Calculated properties

r2SCAN+rVV10 predicts that rhombohedral Pb4KCs3O6 (R3, No. 146) has a V/N of 25.0 Å³ per atom.

HISS predicts that NiAs-type ScTe (P63/mmc) (-2% uniaxial strain along [1-100]) has a V/N of 25.2 Å³ per atom.

LDA predicts that monoclinic TiZrCa2N4 (P2/m, No. 10) (at p = 4 GPa) has a V/N of 11.6 Å³ per atom.

r²SCAN gives tetragonal Pt7PdSi4 (I-42m, No. 121) a V/N of 15.4 Å³ per atom.